- the reaction WOF4* + SiH3* → WOF3* + SiH3F* on W(110): rev-vdW-DF2 W-F distance in the transition state (breaking bond) 2.45 Å, F-Si distance in the transition state (forming bond) 2.06 Å, magnitude of the transition state's imaginary frequency (rigid slab) 221 cm-1, net Bader charge on the adsorbate in the transition state -1.87 e, zero-point correction to the forward barrier -0.01 eV
- F atom transfer from adsorbed WO2F to the Si-terminated (112) surface of tetragonal WSi2, leaving WO2*: rev-vdW-DF2 W-F distance in the transition state (breaking bond) 2.04 Å, magnitude of the transition state's imaginary frequency (rigid slab) 40 cm-1, net Bader charge on the adsorbate in the transition state -1.88 e, zero-point correction to the forward barrier -0.01 eV